First-principles data

Compound	System	Functional	Remark	Result
N-Si2 dangling bond near the polar GaN/Si3N4 interfaces	5.3 Å from the Ga-face GaN (0001) interface (interface 1) into the amorphous Si3N4	HSE06	one site in one model; this method missed its lab check	(+1/0) charge transition level above the VBM of GaN 1.82 eV; (0/-1) charge transition level above the VBM of GaN 1.93 eV
N vacancy decorated with 2 H atoms in the interfacial region of Al2O3 on GaN(0001)	1.5 Å inside GaN from interface 1, Al2O3/GaN on the (0001) Ga face	TASK	one site in one model; a metastable level in HSE06; the same calculation in HSE06 missed its lab check	(+2/+1) charge transition level above the VBM of GaN 0.13 eV; (+1/0) charge transition level above the VBM of GaN 2.88 eV; (0/-1) charge transition level above the VBM of GaN 2.00 eV
near-interface interstitial O atom in the SiO2-on-GaN(1-100) stack	within amorphous SiO2, 0.5 Å off interface 1, attached to 2 Si in charge state q = 0, to 2 Si in charge state q = -2	HSE06	one site in one model; a metastable level; the defect moves or rebonds away from this site; not converged with the cell's size; this method missed its lab check	(-1/-2) charge transition level above the VBM of GaN 2.48 eV; CTL (-1/-2) depth below the GaN CBM 0.73 eV; thermodynamic charge-state transition energy (-1/-2) measured from the valence band top of amorphous SiO2 3.45 eV; (-1/-2) charge transition level below the CBM of amorphous SiO2 4.03 eV